Calculated properties

compound	system	theory	remark	chlorine–iridium bond distance to the surface [Å]	height relative to the topmost heavy atom of the surface before adsorption [Å]
Ir(111)-(2×2)-O (θ = 1/4, fcc sites)	Cl atom (bonded to Ir of the surface) of reacted WOCl4 (split into Cl3OW (on Ir and O) and Cl (on Ir)), surface coverage 0.98 nm⁻²	r2SCAN+rVV10	other products may be lower	2.31	1.1